DFT results

gaseous LaH(tBu)2 (name: bis(tert-butyl)hydridolanthanum) was studied in ωB97M-V//ωB97X-D3(BJ), where its weight of La-centered 6s orbitals in the rearranged anion's excess-electron orbital equals 37 %, its weight of La-centered 5d orbitals in the rearranged anion's excess-electron orbital equals 30 %, its fraction of the rearranged anion's excess-electron orbital lying outside the occupied free-atom shells equals 26 % and its root-mean-square radius of the orbital occupied by the excess electron in the rearranged anion equals 3.0 angstrom.